DFT results

| Crystal | Space group | System | Theory | Density of electronic states g(E) within roughly 0.4 eV on either side of the Fermi level [states/eV per atom] |
|---|---|---|---|---|
| Rh₅GaS₈ | No. 22 | selenium replacing sulfur (SeS) (next to 1 Ga and 3 Rh), 1 out of 16 | rMS-RPBEl | 0.342 |
| Sr3Cu4As4 | P-3m1 | - | r2SCAN+rVV10 | 0.357 |